PbSb2O6 [Pmma]; MACE-MPA-0 (machine-learned potential); bulk modulus 93 GPa
Ti3N2O [C2/m], on the lattice of Ti3C2O; MACE-MPA-0 (machine-learned potential); bulk modulus 195 GPa
tetragonal Sc₂Rh₄GaAl [P4/mmm]; r2SCAN; bulk modulus 180 GPa
SrPb5Te6 [C2/m]; PET-OMat-S (machine-learned potential); bulk modulus 38 GPa
rhombohedral ZnInAsSe [R3m]; WC; bulk modulus 59 GPa
monoclinic Pt₇Al₃ [C2/m]; MACE-MPA-0 (machine-learned potential); bulk modulus 211 GPa
tetragonal Pd₄Ag₂ZnCd [P4/mmm]; PBEsol; bulk modulus 152 GPa
Sr2BiAsO2Te3 [Cm]; SevenNet-l3i5 (machine-learned potential); bulk modulus 23 GPa
GaAlB2P4 [P3m1]; PET-MAD-S 1.6 (machine-learned potential); bulk modulus 110 GPa
hexagonal CaMg₆Lu [P6̄m2]; PBEsol+U; bulk modulus 37 GPa
Mg2Sn3O8 [C2/m]; SevenNet-l3i5 (machine-learned potential); bulk modulus 112 GPa
orthorhombic Co₄VGe [Pmc2₁]; PET-OMat-S (machine-learned potential); bulk modulus 193 GPa